Simulation summary

Substitutional arsenic on the platinum site (As(Pt)) in A15 Mo3Pt (No. 223) (1 in every 8 substituted) was studied in r2SCAN, where its cell length a equals 4.979 Å, its average of the 12 shortest interatomic distances from the doping site equals 2.762 Å and its relative change in mean atomic volume equals -0.360 %.
Within HSE06+D3, In3GaTe2Se2 (No. 8) is found to have a cell length a of 7.113 Å, a lattice constant b of 4.110 Å, a lattice parameter c of 17.58 Å, a crystal density of 5.394 g cm⁻³, an average nearest-neighbor distance of 2.697 Å and an average nearest-neighbor distance around In (CN = 4) of 2.743 Å.